Computed values

a-In-Ga-O (cation ratio In:Ga = 2:1), In atom (bonded to 6 O; to 5 O without the defect; 2.75 Å from the defect) at interstitial H (charge -1; as a hydroxyl; nearest metals In at 2.5 Å, In at 2.7 Å, In at 2.7 Å, In at 2.7 Å and In at 2.8 Å) by r²SCAN (remark: not checked against measurements; a learned potential made the glass; metals trap two of the electrons, and in HSE06 such forms are almost never as stable as charge +1; includes a lasting rearrangement of the glass; without the cell's charged background, about 0.2 eV higher per unit of positive charge; with the core hole its sign may differ) -> In 1s binding energy shift without final-state effects, relative to the In average in the defect-free film -0.09 eV, change in the atom's initial-state In 1s binding energy on introducing the defect 0.04 eV
amorphous In-Ga-Zn oxide (In:Ga:Zn = 2:1:3), In atom (bonded to 5 O and 1 H; to 6 O without the defect; 1.93 Å from the defect) at an O vacancy holding two H (charge 0; as two H on metals; the missing O was bonded to 2 In and 2 Zn; nearest metals In at 2.2 Å, In at 2.2 Å, Zn at 2.4 Å, Zn at 3.1 Å and Zn at 3.1 Å) by r²SCAN (remark: not checked against measurements; a learned potential made the glass; with the core hole its sign may differ) -> In 1s binding energy shift without final-state effects, relative to the In average in the defect-free film -0.26 eV, change in the atom's initial-state In 1s binding energy on introducing the defect 0.11 eV